Simulation summary

## C [Fd-3m], Te on C's site, charge +1, 1 unpaired electron, no free-carrier scattering
PBEsol (partly with r²SCAN force constants) + T-matrix and Boltzmann transport results
remark: the same calculation in r2SCAN missed its lab check on dopants that give free carriers; leaves out scattering by the defect's spin or reorientation; rough, as it's largely extrapolated to long waves; from a small supercell, whose images affect the defect strongly
lattice part of the thermal conductivity at 300 K with 1 × 10²¹ defects per cm³: 67.7 W/mK

## β-gallium(III) oxide [C2/m, #12], Au on the Ga site (Au_Ga), charge-neutral defects at octahedral gallium sites, mean over crystal directions
HSE06 (partly with r²SCAN force constants) + T-matrix and Boltzmann transport results
remark: the same calculation in r2SCAN missed its lab check
lattice thermal conductivity at 300 K for a defect concentration of 1 × 10¹⁷ cm⁻³: 16.2 W/mK
κL at 300 K with 1 × 10¹⁸ defects/cm³: 16.2 W/mK
lattice heat conductivity for 1 × 10¹⁹ defects per cubic centimeter at 300 K: 15.8 W/mK
lattice thermal conductivity at 300 K for a defect concentration of 1 × 10²⁰ cm⁻³: 13.3 W/mK
lattice part of the thermal conductivity at 300 K with 1 × 10²¹ defects per cm³: 7.39 W/mK

## indium gallium zinc oxide (ZnInGaO4) [R3m, #160], As on the O site (As_O), direction-averaged, ordered crystal model, O site in a 1 Ga/3 Zn coordination shell, defect charge q = -1, N_def = 1×10^20 cm^-3, phonon-electron scattering omitted
HSE06 (partly with r²SCAN force constants) + T-matrix and Boltzmann transport results
remark: the same calculation in r2SCAN missed its lab check on dopants that give free carriers; the defect's scattering is probably a little low; the change in the bonds probably reaches beyond the atoms calculated; the real, disordered material conducts heat much less well
κ_lat at 300 K with the defect modeled as a pure force-constant perturbation: 18.7 W/mK

## 4H-SiC [P63mc], Re on C's site, 4H polytype, quasi-cubic (k) C site, charge +3, Re relaxed off the site, no free-carrier scattering, 1e20 defects/cm³, averaged over directions
PBEsol (partly with r²SCAN force constants) + T-matrix and Boltzmann transport results
remark: the same calculation in r2SCAN missed its lab check on dopants that give free carriers; the defect's scattering is probably a little low; from a small supercell, whose images affect the defect strongly
κL (300 K, boundary MFP 20 nm): 19.5 W/mK
κL (300 K, boundary MFP 100 nm): 33.5 W/mK
κL (300 K, boundary MFP 1000 nm): 46.2 W/mK

## aluminum nitride (AlN), Ti on the Al site (Ti_Al), charge q = 0, spin moment 1 μB, orientationally averaged
HSE06 (partly with r²SCAN force constants) + T-matrix and Boltzmann transport results
remark: the same calculation in r2SCAN missed its lab check; leaves out scattering by the defect's spin or reorientation
lattice thermal conductivity at 300 K for a defect concentration of 1 × 10²⁰ cm⁻³: 162 W/mK
lattice part of the thermal conductivity at 300 K with 1 × 10²¹ defects per cm³: 58.8 W/mK

## rutile tin dioxide, Cl on the O site (Cl_O), +1 charge state, 1 × 10²⁰ defects per cm³, excluding scattering by free carriers, isotropic average
PBEsol (partly with r²SCAN force constants) + T-matrix and Boltzmann transport results
remark: the same calculation in r2SCAN missed its lab check on dopants that give free carriers; the defect's scattering is probably a little low
κL (300 K, boundary MFP 20 nm): 9.59 W/mK
κL (300 K, boundary MFP 100 nm): 16.9 W/mK
κL (300 K, boundary MFP 1000 nm): 25.2 W/mK

## bixbyite indium(III) oxide, Na interstitial (Na_i), q = +1, no scattering by free electrons or holes
PBEsol (partly with r²SCAN force constants) + T-matrix and Boltzmann transport results
remark: the same calculation in r2SCAN missed its lab check on dopants that give free carriers; the defect's scattering is probably a little low
lattice thermal conductivity at 300 K for a defect concentration of 1 × 10¹⁷ cm⁻³: 12.8 W/mK
κL at 300 K with 1 × 10¹⁸ defects/cm³: 12.8 W/mK
lattice heat conductivity for 1 × 10¹⁹ defects per cubic centimeter at 300 K: 12.7 W/mK
lattice thermal conductivity at 300 K for a defect concentration of 1 × 10²⁰ cm⁻³: 11.7 W/mK
lattice part of the thermal conductivity at 300 K with 1 × 10²¹ defects per cm³: 8.32 W/mK

## zinc-blende Ge0.5Si0.5, S on the Ge site (S_Ge), ordered cell, neutral defect density 1e20 cm⁻³
PBEsol (partly with r²SCAN force constants) + T-matrix and Boltzmann transport results
remark: the same calculation in r2SCAN missed its lab check; rough, as its electronic state depends on the k-points; the real, disordered material conducts heat much less well; the force constants are rough
κL (300 K, boundary MFP 20 nm): 6.66 W/mK
κL (300 K, boundary MFP 100 nm): 11.7 W/mK
κL (300 K, boundary MFP 1000 nm): 16.3 W/mK

## B3 aluminum phosphide, Ru on the Al site (Ru_Al), charge state +1, free-carrier scattering neglected, defect concentration 1 × 10²⁰ cm⁻³
HSE06 (partly with r²SCAN force constants) + T-matrix and Boltzmann transport results
remark: the same calculation in r2SCAN missed its lab check on dopants that give free carriers; the defect's scattering is probably a little low
κ_lat at 300 K with the defect modeled as a pure force-constant perturbation: 88.6 W/mK

## alpha-aluminum oxide [R-3c, #167], F interstitial (F_i), +1 charge state, 1 × 10²⁰ defects per cm³, excluding scattering by free carriers, isotropic average
PBEsol (partly with r²SCAN force constants) + T-matrix and Boltzmann transport results
remark: the same calculation in r2SCAN missed its lab check on dopants that give free carriers; the defect's scattering is probably a little low; may not be converged in the phonon mesh
κL (300 K, boundary MFP 20 nm): 10.6 W/mK
κL (300 K, boundary MFP 100 nm): 16.3 W/mK
κL (300 K, boundary MFP 1000 nm): 23.3 W/mK

## cubic boron arsenide, Y on the B site (Y_B), charge state +2, off-center Y, free-carrier scattering neglected, defect concentration 1×10²⁰ cm⁻³
r²SCAN + T-matrix and Boltzmann transport results
remark: this method missed its lab check on dopants that give free carriers; rough, as its electronic state depends on the k-points; sensitive to a small gap between the defect's levels
LTC at 300 K with the defect modelled solely by its mass difference ΔM: 185 W/mK
κ_lat at 300 K with the defect modeled as a pure force-constant perturbation: 89.6 W/mK

## silicon (Si), Rh substitutional (Rh_Si), electrically neutral, paramagnetic with 1 unpaired e⁻
PBEsol (partly with r²SCAN force constants) + T-matrix and Boltzmann transport results
remark: the same calculation in r2SCAN missed its lab check; leaves out scattering by the defect's spin or reorientation; rough, as its electronic state depends on the k-points
lattice thermal conductivity at 300 K for a defect concentration of 1 × 10¹⁷ cm⁻³: 129 W/mK
κL at 300 K with 1 × 10¹⁸ defects/cm³: 119 W/mK
lattice heat conductivity for 1 × 10¹⁹ defects per cubic centimeter at 300 K: 88.9 W/mK
lattice thermal conductivity at 300 K for a defect concentration of 1 × 10²⁰ cm⁻³: 44.1 W/mK

## wurtzite GaN [P63mc], Cu on Ga's site, neutral, 2 unpaired electrons, 1e20 defects/cm³, averaged over directions
HSE06 (partly with r²SCAN force constants) + T-matrix and Boltzmann transport results
remark: the same calculation in r2SCAN missed its lab check; leaves out scattering by the defect's spin or reorientation; rough, as its electronic state depends on the k-points
κL (300 K, boundary MFP 20 nm): 17.1 W/mK
κL (300 K, boundary MFP 100 nm): 36.2 W/mK
κL (300 K, boundary MFP 1000 nm): 63.1 W/mK

## gallium arsenide (GaAs), Ir on the Ga site (Ir_Ga), 1 × 10²⁰ neutral defects per cubic centimeter
r²SCAN + T-matrix and Boltzmann transport results
remark: this method missed its lab check; rough, as its electronic state depends on the k-points; rough, as its distortion may be an artifact of one k-point
LTC at 300 K with the defect modelled solely by its mass difference ΔM: 26.1 W/mK
κ_lat at 300 K with the defect modeled as a pure force-constant perturbation: 16.5 W/mK

## zinc-blende boron phosphide [F-43m, #216], H on the P site (H_P), q = +2, H relaxed off-site, no electron–phonon scattering
HSE06 (partly with r²SCAN force constants) + T-matrix and Boltzmann transport results
remark: the same calculation in r2SCAN missed its lab check on dopants that give free carriers; rough, as it's largely extrapolated to long waves; from a small supercell, whose images affect the defect strongly
lattice part of the thermal conductivity at 300 K with 1 × 10²¹ defects per cm³: 44.1 W/mK

## zinc telluride (ZnTe), N on the Te site (N_Te), q = -1, no scattering by free electrons or holes
HSE06 (partly with r²SCAN force constants) + T-matrix and Boltzmann transport results
remark: the same calculation in r2SCAN missed its lab check on dopants that give free carriers; the defect's scattering is probably a little low
lattice thermal conductivity at 300 K for a defect concentration of 1 × 10¹⁷ cm⁻³: 17.9 W/mK
κL at 300 K with 1 × 10¹⁸ defects/cm³: 17.8 W/mK
lattice heat conductivity for 1 × 10¹⁹ defects per cubic centimeter at 300 K: 16.9 W/mK
lattice thermal conductivity at 300 K for a defect concentration of 1 × 10²⁰ cm⁻³: 12.4 W/mK
lattice part of the thermal conductivity at 300 K with 1 × 10²¹ defects per cm³: 5.11 W/mK

## aluminum antimonide (AlSb), Cu interstitial (Cu_i), charge state +1, free-carrier scattering neglected, defect concentration 1 × 10²⁰ cm⁻³
r²SCAN + T-matrix and Boltzmann transport results
remark: this method missed its lab check on dopants that give free carriers; the defect's scattering is probably a little low
phonon thermal conductivity at 300 K including only the defect's force-constant perturbation and not its mass: 37.4 W/mK

## β-silicon nitride [P63/m, #176], H on the N site (H_N), Wyckoff 2c N site on the threefold axis, charge state -2, H displaced off the site like an interstitial next to a vacancy, without free-carrier scattering, defect density 1×10^20 cm^-3, averaged over directions
HSE06 (partly with r²SCAN force constants) + T-matrix and Boltzmann transport results
remark: the same calculation in r2SCAN missed its lab check on dopants that give free carriers; the defect's scattering is probably a little low; this method makes the pure crystal's conductivity far too high; rough, as an atom is too loosely held to be harmonic
κ_lat at 300 K with the defect modeled as a pure force-constant perturbation: 82.4 W/mK

## zinc oxide (ZnO), Ru on the Zn site (Ru_Zn), +2 charge state, 1 × 10²⁰ defects per cm³, excluding scattering by free carriers, isotropic average
r²SCAN + T-matrix and Boltzmann transport results
remark: this method missed its lab check on dopants that give free carriers; the defect's scattering is probably a little low
κL (300 K, boundary MFP 20 nm): 8.67 W/mK
κL (300 K, boundary MFP 100 nm): 14.8 W/mK
κL (300 K, boundary MFP 1000 nm): 21.4 W/mK